DFT results

At the LDA level, a neutral O interstitial defect (O_i) in Sc5AlN6 (P-3m1, no. 164) (relative to the pure elements, supercell of 48 atoms) (remark: doubtful: it includes the strain energy of another functional's geometry) shows a defect formation enthalpy ΔH_f of -0.32 eV. According to r2SCAN+rVV10, a neutral Hf vacancy (VHf) (site 3 of 3) in Hf5TiC6 (P4/mmm, no. 123) (relative to the pure elements, supercell of 48 atoms) has a defect formation enthalpy ΔH_f of 9.86 eV. At the MACE-MPA-0 (machine-learned potential) level, a neutral H interstitial defect (H_i) in Tl2Au4S3 (Pmmn, no. 59) (relative to the pure elements, supercell of 36 atoms) shows a defect formation enthalpy ΔH_f of 0.33 eV. At the rVV10 level, a neutral Mo vacancy (VMo) (next to 3 S and 3 Se) in WMo2S3Se3 (P3m1, no. 156) (relative to the pure elements, supercell of 36 atoms) shows a defect formation enthalpy ΔH_f of 5.04 eV. At the PET-OMat-S (machine-learned potential) level, a neutral Ga vacancy (VGa) (next to 2 As and 2 Sb) in Ga4PAs2Sb (Amm2, no. 38) (relative to the pure elements, supercell of 32 atoms) shows a defect formation enthalpy ΔH_f of 1.77 eV. At the r2SCAN+D3(BJ) level, a neutral S vacancy (VS) in barite (barium sulphate) (relative to the pure elements, supercell of 48 atoms) shows a defect formation enthalpy ΔH_f of 13.99 eV. At the HSE06 level, a neutral O vacancy (VO) in Cd2OS (Cmc21, no. 36) (relative to the pure elements, supercell of 32 atoms) (remark: doubtful: it includes the strain energy of another functional's geometry) shows a defect formation enthalpy ΔH_f of 2.57 eV. According to HSE06, a neutral Au vacancy (VAu) in K2AuBr4 (P4/mmm, no. 123) (relative to the pure elements, supercell of 28 atoms) (remark: doubtful: it includes the strain energy of another functional's geometry) has a defect formation enthalpy ΔH_f of 0.13 eV. At the HSE06 level, a neutral Sb vacancy (VSb) in ordered Ga0.25Al0.75Sb (I-42m, no. 121) (relative to the pure elements, supercell of 32 atoms) (remark: doubtful: it includes the strain energy of another functional's geometry) shows a defect formation enthalpy ΔH_f of 3.81 eV. According to r2SCAN+D3(BJ), the neutral Nb self-interstitial (Nb_i) in NbMo2ReS8 (Imm2, no. 44) (relative to the pure elements, supercell of 24 atoms) (remark: doubtful: the cells may differ in a second way, such as a distortion that only some of them made, so their differences needn't come from the stated change) has a defect formation enthalpy ΔH_f of 0.17 eV. According to HSE06, a neutral Sn vacancy (VSn) (5-fold site) in La2Ir4AlSn3 (P-4m2, no. 115) (relative to the pure elements, supercell of 30 atoms) (remark: doubtful: it includes the strain energy of another functional's geometry) has a defect formation enthalpy ΔH_f of 3.58 eV. At the WC level, a neutral H interstitial defect (H_i) in zeta-divanadium pentoxide (in the oxygen-rich limit, using a cell of 42 atoms) (remark: doubtful: it includes the strain energy of another functional's geometry) shows a defect formation enthalpy ΔH_f of -0.88 eV. At the r2SCAN+SOC level, a neutral Pt vacancy (VPt) (site 1 of 3) in Sr2CaPt4Ga3 (P-4m2, no. 115) (relative to the pure elements, supercell of 30 atoms) (remark: doubtful: it includes the strain energy of another functional's geometry) shows a defect formation enthalpy ΔH_f of 1.55 eV. At the PBEsol level, a neutral Mg vacancy (VMg) in MgCuO2 (Cmme, no. 67) (relative to the pure elements, supercell of 32 atoms) shows a defect formation enthalpy ΔH_f of 5.55 eV. At the HSE06 level, a neutral Si-on-Li antisite defect (SiLi) in Li2BaSiTe4 (I-42m, no. 121) (relative to the pure elements, supercell of 32 atoms) (remark: doubtful: it includes the strain energy of another functional's geometry) shows a defect formation enthalpy ΔH_f of 4.15 eV. According to SCAN+rVV10, a neutral Fe-on-Mn antisite defect (FeMn) in FeMnAl2 (P4/mmm, no. 123) (relative to the pure elements, supercell of 32 atoms) (remark: doubtful: it includes the strain energy of another functional's geometry) has a defect formation enthalpy ΔH_f of -2.02 eV. At the rVV10 level, a neutral S vacancy (VS) (site 6 of 9) in TiSn4S9Se (P1, no. 1) (relative to the pure elements, supercell of 30 atoms) shows a defect formation enthalpy ΔH_f of 1.54 eV. According to LDA, a neutral In vacancy (site 4 of 4) in In6NP4As (R3) (24-atom cell, from the pure elements) (remark: doubtful: it includes the strain energy of another functional's geometry) has a defect formation enthalpy ΔH_f of 4.30 eV. According to PBEsol, a neutral As vacancy (VAs) (site 1 of 4) in BeAs2 (P21/c, no. 14) (in the arsenic-rich limit, using a cell of 48 atoms) has a defect formation enthalpy ΔH_f of 2.84 eV. At the PBEsol level, a neutral Ta vacancy in YTa2Ni9 (R-3m) (36-atom cell, from the pure elements) shows a defect formation enthalpy ΔH_f of 2.70 eV. At the r2SCAN+SOC level, a neutral S vacancy (VS) (next to 2 Mo and 1 Ta) in a sheet of TaMo2S6 (relative to the pure elements, supercell of 27 atoms) shows a defect formation enthalpy ΔH_f of 2.93 eV. At the HSE06 level, a neutral Zn vacancy (VZn) (next to 12 Zn) in Zn7Al (Fm-3m, no. 225) (in the aluminum-rich limit, using a cell of 32 atoms) (remark: doubtful: it includes the strain energy of another functional's geometry) shows a defect formation enthalpy ΔH_f of 0.30 eV. At the PBEsol level, a neutral Ti vacancy (VTi) in TiTaMo4 (Cmmm, no. 65) (relative to the pure elements, supercell of 36 atoms) shows a defect formation enthalpy ΔH_f of 4.54 eV. At the HSE06 level, a neutral Li interstitial defect (Li_i) in Cs3MnH5 (I4/mcm, no. 140) (relative to the pure elements, supercell of 36 atoms) (remark: doubtful: it includes the strain energy of another functional's geometry) shows a defect formation enthalpy ΔH_f of 0.91 eV. At the PBEsol level, a neutral S vacancy (site 1 of 2) in Cd5ZnS2Se4 (Cm) (36-atom cell, from the pure elements) shows a defect formation enthalpy ΔH_f of 2.69 eV. According to r2SCAN, a neutral Zr vacancy (VZr) (4-fold site) in Zr6SnBi2 (P31m, no. 157) (relative to the pure elements, supercell of 27 atoms) has a defect formation enthalpy ΔH_f of 0.86 eV. According to PET-OMat-S (machine-learned potential), a neutral Re-on-Si antisite defect (ReSi) (6-fold site) in TaReSi (P31m, no. 157) (relative to the pure elements, supercell of 27 atoms) has a defect formation enthalpy ΔH_f of 2.41 eV. At the r2SCAN level, a neutral Y vacancy (VY) (14-fold site) in Y5Ni2Sn (Fmmm, no. 69) (relative to the pure elements, supercell of 32 atoms) shows a defect formation enthalpy ΔH_f of 1.29 eV. According to SevenNet-l3i5 (machine-learned potential), a neutral H interstitial in Pu2O3 (P-3m1) (30-atom cell, O-rich) has a defect formation enthalpy ΔH_f of 0.78 eV. At the PBEsol level, a neutral O interstitial defect (O_i) in MgCd2Zn3Se6 (Cm, no. 8) (relative to the pure elements, supercell of 36 atoms) shows a defect formation enthalpy ΔH_f of -0.42 eV. According to PBEsol, a neutral Pt vacancy (VPt) in LaPtGaN (P4/nmm, no. 129) (relative to the pure elements, supercell of 32 atoms) has a defect formation enthalpy ΔH_f of 2.22 eV. At the optB88-vdW level, a neutral Cd vacancy (site 2 of 3) in Cd2HgTe3 (P-4m2) (24-atom cell, from the pure elements) (remark: doubtful: it includes the strain energy of another functional's geometry) shows a defect formation enthalpy ΔH_f of 1.89 eV.